Simulation summary

[r²SCAN] Ta₄Ru in R3̄m: root mean square Fermi velocity = 5.81 10⁵ m/s, ħω_p,a = 5.44 eV, plasma energy along the b direction = 5.44 eV, unscreened plasma frequency along c = 4.67 eV
[r²SCAN] NbVGeC(0001) in P6₃mc: surface energy per unit area = 2.36 J m-2